When VO(PO₄) (P4/n) is calculated with HSE06, the calculated band gap E_g is 3.10 eV.
We ran HSE06 on Bi₄Co₆O₁₉ (R3) and found that its calculated bandgap E_g for a single spin orientation is 2.51 eV.
When Rb₃KZn₂Sn₂ (Pm) is calculated with r2SCAN, the Sn 5s electron count per atom (filled states) is 1.7, the centre of gravity of the occupied Sn 5s states with respect to the top of the valence band is -6.52 eV, the Sn 5p electron count per atom (filled states) is 4.0 and the centre of gravity of the occupied Sn 5p states with respect to the top of the valence band is -1.15 eV.
We ran r2SCAN on Ba4GdPd3O12 (C2/m) and found that its Ba 5p electron count per atom (filled states) is 5.9, its occupied Ba 5p band center relative to the Fermi level is -11.03 eV, its Gd 5d electron count per atom (filled states) is 1.4, its occupied Gd 5d band center relative to the Fermi level is -2.71 eV, its Gd 4f electron count per atom (filled states) is 7.1 and its occupied Gd 4f band center relative to the Fermi level is -2.09 eV.
We ran r2SCAN on TiAl₇ (Fm-3m) and found that its calculated band gap E_g is 0.00 eV.
When Ag₂PTeSe₄ (P1) is calculated with r2SCAN+rVV10, the real dielectric function ε_1(633 nm) is 9.5 and the imaginary permittivity ε″ at 633 nm is 9.5.
When the 121Sb nuclear gamma resonance (NGR) spectrum of Hf₆RhSb₂ (P-62m) is calculated with r2SCAN, the Sb isomer shift δ (vs. InSb) is 2.35 mm/s, the Sb quadrupole interaction eQV_zz is 1.00 mm/s, the main component V_zz of the EFG tensor at Sb is -2.27 ×10²¹ V/m² and the asymmetry parameter η of the Sb EFG tensor is 0.00.
When C₂₀H₂₄N₂ (P-1) is calculated with r2SCAN+rVV10, the C24 is -3.6 GPa, the C25 is 0.4 GPa, the C26 is -1.2 GPa, the C34 is 1.9 GPa, the C35 is 5.4 GPa and the C36 is -2.1 GPa.
When Na₃ScMo₂O₆ (C2/m) is calculated with r2SCAN+U, the effective mass m_n* for electrons 16° away from the c axis is 6.3 m_e, the conduction-band effective mass 16° off the bc-plane normal is 8.2 m_e and the m_e*[010] is 8.6 m_e.
When Lu₂(SO₄)₃ (R-3c) is calculated with r2SCAN + spin-orbit coupling, the spin splitting of the valence band is 0.00 meV, the k-linear spin-splitting coefficient of the valence band is 0.00 eV Å, the spin-splitting energy ΔE (CB) is 0.00 meV and the SOC-induced spin-splitting parameter α (conduction band) is 0.00 eV Å.
When CaRuGe (P4/nmm) is calculated with r2SCAN, the main component V_zz of the EFG tensor at Ca is -1.44 ×10²¹ V/m², the asymmetry parameter η of the Ca EFG tensor is 0.00, the absolute value of eQV_zz/h at the calcium nucleus is 1.42 MHz, the position of the highest-frequency peak in the calcium NQR spectrum is 0.305 MHz, the main component V_zz of the EFG tensor at Ru is 8.05 ×10²¹ V/m² and the asymmetry parameter η of the Ru EFG tensor is 0.00.
When MgPd₂Al₃ (P6/mmm) is calculated with r2SCAN, the C11 is 189 GPa, the C12 is 77.1 GPa, the C13 is 69.6 GPa, the C33 is 235 GPa and the C44 is 54.9 GPa.
We ran r2SCAN on Co₂ZrSi (Cmcm) and found that its mean Co spin magnetic moment including the spin polarization it induces is 1.06 μ_B.
When CsTlIn2Br8 (I-4) is calculated with r2SCAN+rVV10, the mean Bader charge on cesium atoms is 0.85 e, the mean Bader charge on thallium atoms is 0.75 e, the mean Bader charge on indium atoms is 1.48 e and the mean Bader charge on bromine atoms is -0.57 e.
When La₃Zr₇Ir₄ (C2/m) is calculated with r2SCAN, the shortest Zr–Ir bond length is 2.69 angstrom, the shortest La–Ir bond length is 3.16 angstrom and the shortest La–Zr bond length is 3.23 angstrom.
When ZnGeF₄ (C2/c) is calculated with r2SCAN+rVV10, the mean Bader charge on zinc atoms is 1.52 e, the mean Bader charge on germanium atoms is 1.54 e and the mean Bader charge on fluorine atoms is -0.76 e.